Simulation summary

KGaSi (P63/mmc, hexagonal) / r2SCAN meta-GGA / ε∞: 14.42
NaTaF6 (Fm-3m) / r2SCAN meta-GGA / ε∞: 1.80 / frequency of the lowest Γ-point optical mode: -13 cm-1 / wavenumber of the highest vibrational mode at the Brillouin zone center with TO–LO splitting: 705 cm-1
K2SeO3 (P-3, trigonal) / HSE06 hybrid DFT / ε∞: 2.39 / frequency of the lowest Γ-point optical mode: 77 cm-1 / wavenumber of the highest vibrational mode at the Brillouin zone center with TO–LO splitting: 852 cm-1
Zn3BeTe4 (P-43m) / r2SCAN meta-GGA / ε∞: 7.58
Cs2PbO3 (Cmcm, orthorhombic) / HSE06 hybrid DFT / ε∞: 3.49 / frequency of the lowest Γ-point optical mode: -20 cm-1 / wavenumber of the highest vibrational mode at the Brillouin zone center with TO–LO splitting: 616 cm-1
K3AlF6 (Fm-3m) / r2SCAN meta-GGA / ε∞: 1.91 / frequency of the lowest Γ-point optical mode: -83 cm-1 / wavenumber of the highest vibrational mode at the Brillouin zone center with TO–LO splitting: 668 cm-1
HgBeTe2 (I-42d) / r2SCAN meta-GGA / ε∞: 9.52 / frequency of the lowest Γ-point optical mode: 33 cm-1 / wavenumber of the highest vibrational mode at the Brillouin zone center with TO–LO splitting: 446 cm-1 / reciprocal effective permittivity for polarons (1/ε∞ − 1/ε0): 0.0390
K2GeF6 (P-3m1) / r2SCAN meta-GGA / ε∞: 2.03 / frequency of the lowest Γ-point optical mode: 87 cm-1 / wavenumber of the highest vibrational mode at the Brillouin zone center with TO–LO splitting: 646 cm-1
Ba2BiI (R-3m) / r2SCAN meta-GGA / ε∞: 6.50